First-principles data

Mo$_{4}$Cr$_{5}$ intermetallic (space group I4/mmm), no spin
functional: r²SCAN
ΔE$_{f}$: 0.24 eV/atom

ordered In$_{0.5}$Al$_{0.5}$N (space group Pmc2$_{1}$)
functional: r²SCAN+rVV10
ΔE$_{f}$: -0.88 eV/atom

mercury tin sulfide (HgSnS$_{3}$) (space group P2$_{1}$/m)
functional: HSE06+D3
ΔE$_{f}$: -0.37 eV/atom

Cu16Zn8CoSn7Se24S8 (space group P1)
functional: r²SCAN
ΔE$_{f}$: -0.48 eV/atom

chromium vanadium tungsten oxide (CrVW$_{2}$O$_{8}$) (space group Cmmm)
functional: r²SCAN+U
ΔE$_{f}$: -2.30 eV/atom

BiZn$_{8}$In$_{7}$Al$_{8}$O$_{32}$ (space group C2/m)
functional: r²SCANh
ΔE$_{f}$: -2.23 eV/atom

cesium lithium vanadium oxide (Cs$_{2}$LiVO$_{4}$) (space group Cmc2$_{1}$)
functional: r²SCAN
ΔE$_{f}$: -2.45 eV/atom

magnesium indium chromium oxide (MgInCrO$_{4}$) (space group Imma)
functional: r²SCAN
ΔE$_{f}$: -2.34 eV/atom

aluminum ruthenium oxide (AlRu$_{2}$O$_{6}$) (space group P4$_{2}$/mnm)
functional: r²SCAN
ΔE$_{f}$: -1.73 eV/atom

Cu$_{2}$SiSe$_{3}$ (space group Cc)
functional: r²SCANh
ΔE$_{f}$: -0.41 eV/atom

vanadium dioxide(M1)
functional: r²SCAN+U
ΔE$_{f}$: -2.46 eV/atom
experiment: formation enthalpy -718 kJ/mol (monoclinic, 298 K)

vanadium oxide (V$_{25}$O$_{32}$) (space group P1)
functional: r²SCAN+U
ΔE$_{f}$: -2.36 eV/atom

Rb$_{13}$Ir$_{26}$Sb$_{26}$O (space group I4/m), no spin
functional: r²SCAN+rVV10
ΔE$_{f}$: -0.36 eV/atom

wurtzite magnesium sulfide
functional: r²SCAN
ΔE$_{f}$: -1.65 eV/atom
experiment: MgS (Fm-3m): formation enthalpy -346 kJ/mol (298.15 K)

yttrium indium selenide (YInSe$_{3}$) (space group R3m)
functional: r²SCAN+D4
ΔE$_{f}$: -1.42 eV/atom

Tb3AlC (space group Pm-3m)
functional: r²SCAN+rVV10
ΔE$_{f}$: -0.51 eV/atom